Calculated properties

* single Cl-for-O substitution in an amorphous InGaZnO4 model obtained by cooling at 270 K ps⁻¹: DFT (r2SCAN) (remark: a learned potential made the glass; not checked against measurements; the sites that gave a value needn't be typical) standard deviation over sites of the reaction energy for filling the O vacancy from ½Cl2 (charge 0 when empty, +1 when filled, Fermi level at the CBM) 0.51 eV, standard deviation over sites of the reaction energy for filling the O vacancy from ½Cl2 (charge +2 when empty, +1 when filled, Fermi level at the CBM) 0.93 eV
* amorphous In-Zn oxide (In:Zn = 1:1), O atom (bonded to 2 In and 2 Zn at 2.04 to 2.27 Å), defect-free, quenched sample 4: HSE06 on r²SCAN geometries (remark: such values missed their lab check; a learned potential made the glass) ¹⁷O C_Q -1.79 MHz